[r2SCAN+rVV10] ZnGe4Te5 (P3m1), (01-13) surface: E_surf = 0.43 J/m2
[DD-r2SCANH] BeMgS2 (I-42d, #122): calculated E_g = 5.00 eV